Simulation summary

Task: estimate the ωB97X-D3(BJ) result for the gas-phase ligand exchange Cu(iPr-amd) + BCl3 → CuCl + BCl2N(C(CH3)(NCH(CH3)2))(CH(CH3)2) (iPr-amd: N,N'-diisopropylacetamidinate).
Answer: R_Cu–N (reacting bond in reactant 1) 2.02 Å, Mayer bond order in reactant 1 of the Cu–N bond involved in the reaction 0.97, first reactant's Hirshfeld charge on copper 0.36 e, second reactant's reacting B–Cl bond length 1.74 Å, B–Cl Mayer bond order in the second reactant (reacting bond) 1.33 and q(B) (Hirshfeld, second reactant) 0.16 e

Q: What does HISS + transition-state theory with a kT/h prefactor give for a non-defective O atom near the interface of amorphous SiO₂ on β-Ga₂O₃(2̄01) (5.7 Å into the amorphous SiO2 from interface 1, total charge +1, reaction: O-H → H on another O, sought towards the channel's middle) (remark: one path at one site in one model; not checked against measurements)?
A: The order of magnitude, log10(k/s⁻¹), of the forward rate with zero-point vibrational energy correction at 125 °C is -1.8, the order of magnitude, log10(k/s⁻¹), of the forward rate with zero-point vibrational energy correction at 400 °C is 4.4, the log10 kr (s⁻¹, ZPE-corrected, T = 125 °C) is 0.6 and the log10 kr (s⁻¹, ZPE-corrected, T = 400 °C) is 5.8.

Task: estimate the ωB97X-D3(BJ) result for gaseous Ti(OMe)4(SMe2)⁺ (doublet, cation of: (dimethyl sulfide)tetramethoxotitanium).
Answer: Ti Hirshfeld charge 0.66 e, algebraically smallest sum of Hirshfeld atomic charges over one CH₃O ligand -0.11 e, highest Hirshfeld charge on a methoxy ligand -0.07 e, Hirshfeld charge of the dimethyl sulfide ligand 0.68 e, Hirshfeld spin on Ti 0.01 and lowest Hirshfeld spin density on a single methoxy group 0.00

Q: What does r2SCAN on r2SCAN+rVV10 geometries give for an N atom (bonded to 2 C and Hf; one of 2 alike) of intact adsorbed Hf(NMe2)4 on β-Si₃N₄ (101̄0) surface without adsorbates (adsorption density 0.76 nm⁻²) (remark: at best metastable, as a reacted form is lower; a bond of the surface opens)?
A: The Bader charge on N in the ground state is -1.28 e, the Bader charge on N in the core-hole state, including the charge of the hole is -1.18 e, the increase in the adsorbate's Bader electron population with the core hole (an overestimate of the charge transfer) is 0.14 and the initial-state N 1s CLS range over like atoms (max − min) is 0.29 eV.

Q: What does rev-vdW-DF2//r2SCAN+rVV10 give for the reaction PH2* → PH* + H* (decomposition of an adsorbed fragment; the group's H moves to a surface Al atom that is two bonds from its site, and its P atom bonds to a surface As atom that is three or more bonds from its site) at two bonded surface atoms (Al-PH2 and As-H) on otherwise bare AlAs(110) surface (A_cell = 1.36 nm²) (remark: r2SCAN+rVV10 missed its lab check on barriers; a lower path may exist)?
A: The activation energy is 1.45 eV and the Ea,rev is 0.85 eV.

Task: estimate the HISS result for a missing oxygen atom with 2 added hydrogen atoms near the interface of o-Hf₀.₅Zr₀.₅O₂(100) on a-SiO₂ (within non-crystalline SiO₂, 1.9 Å from interface no. 1) (remark: one site in one model; a metastable level in HSE06; the passivant doesn't stay bonded at the defect; the same calculation in HSE06 missed its lab check).
Answer: ε(+2/+1) above the valence band of orthorhombic-phase Hf₀.₅Zr₀.₅O₂ 5.91 eV, ε(+1/0) above the valence band of orthorhombic-phase Hf₀.₅Zr₀.₅O₂ 2.75 eV, ε(0/-1) above the valence band of orthorhombic-phase Hf₀.₅Zr₀.₅O₂ 5.96 eV and ε(-1/-2) above the valence band of orthorhombic-phase Hf₀.₅Zr₀.₅O₂ 4.76 eV

Q: What does r²SCAN give for GaSb (F-43m) with Si on 1.56% of the Sb sites (2.7×10²⁰ cm⁻³) (periodic array of neutral dopants, at the undoped r2SCAN+rVV10 lattice, no spin-orbit coupling) (remark: not checked against measurements)?
A: The Fermi level penetration into the valence band (rigid bands of the pure host, same hole density) is 0.163 eV and the density of states at the Fermi energy for a rigid-band model of the pristine host with equal hole density is 2.6e+21 per eV per cm³.

Task: estimate the r²SCAN result for an O atom (bonded to 3 In and 1 Zn at 1.95 to 2.22 Å) in amorphous In-Ga-Zn oxide (In:Ga:Zn = 3:2:1) (defect-free, quenched sample 8) (remark: such values missed their lab check; a learned potential made the glass).
Answer: ¹⁷O quadrupolar coupling constant C_Q 2.14 MHz and η (EFG) 0.27

Task: estimate the r2SCAN+rVV10 result for the ligand transfer F* + Si(CH3)3(NMe2) → NMe2* + SiF(CH3)3, which hands NMe2 to a top Al atom (originally bonded to 6 F) on α-AlF3(01-12) at its sixfold site (1.92 nm² cell).
Answer: r(N-Al) at the TS, bond formed 1.94 Å, r(Si-F) at the TS, bond formed 1.88 Å, silicon-nitrogen distance in the transition-state geometry, for the bond that breaks 2.52 Å, fluorine-aluminum distance in the transition-state geometry, for the bond that breaks 3.09 Å and lower bound on the imaginary-mode wavenumber of the transition state 121 1/cm

Task: estimate the HSE result for a gallium vacancy near the interface of Al₂O₃ with the As-terminated (001) surface of In₀.₅Ga₀.₅As (8.4 Å into the In0.5Ga0.5As from interface 2, the lower As-terminated (001) face of In0.5Ga0.5As against Al2O3, at a site bonded to 4 As, Fermi level at the VBM of In0.5Ga0.5As, against α-Ga) (remark: one site in one model; the defect moves or rebonds away from this site; not converged with the cell's size; a hybrid's energy for a metal is a doubtful reference; not checked against measurements).
Answer: formation energy (q = +1) 2.50 eV

Q: What does RPBE//rev-vdW-DF2 give for the reaction MoF6* → MoF5* + F* on Mo(110) precovered with 3.6 CH3 per nm² (1.12 nm² cell) (remark: any barrier to entering the layer is left out; the saddle is mainly another motion than the bond's breaking; further bonds break past the saddle)?
A: The apparent activation energy relative to the gas-phase reactant is -1.18 eV.

Task: estimate the PBEsol at r2SCAN's lattice result for Al on Ti's site next to N on O's site in anatase TiO2 [I41/amd] (charge +4, C1 symmetry, local vibrational mode: the 3rd highest of 4) (remark: its lab check passed, but had no case like this; the structure may be metastable in r2SCAN; may lie within the host's longitudinal optical band).
Answer: vibrational frequency in the harmonic approximation 898 1/cm